{"compound": "a-In–Ga–Zn–O with cation ratio In:Ga:Zn = 2:1:2", "system": "O atom (bonded to 1 Ga and 2 Zn; 3.64 Å from the defect) at interstitial H (charge +1; as a hydroxyl; nearest metals Ga at 2.4 Å, In at 2.4 Å, In at 2.7 Å, Zn at 2.8 Å and Zn at 3.0 Å)", "method": "LAK on r²SCAN geometries", "remark": "such values missed their lab check; a learned potential made the glass", "¹⁷O quadrupolar coupling constant C_Q [MHz]": 4.74}